Compound & Symmetry & System & Functional & Remark & Result \\
\hline
LuCuIn & P$\bar{6}$2m, No. 189 & (10$\bar{1}$0)-oriented surface, 18.9 Å thick & DFT (r2SCAN) & - & near-Fermi-level density of states (DOS, window half-width ≈ 0.2 eV) 0.509 states/eV per atom \\
Ba$_{5}$As$_{2}$ & C2/c, No. 15 & (001)-oriented surface, 4.3 Å thick & DFT (r2SCAN) & - & γ$_{surf}$ 0.37 J/m2 \\
Zr$_{4}$HfWPd$_{2}$Si$_{8}$ & Cm, No. 8 & - & DFT (PBEsol) & - & E$_{f}$ -0.64 eV per atom \\
Cu$_{2}$SnS$_{3}$ & Imm2, No. 44 & (010)-oriented surface, 22.8 Å thick & DFT (PBEsol) & doubtful: the gap is so narrow that the bands may be crossed or inverted & calculated minimum direct energy gap 0.020 eV \\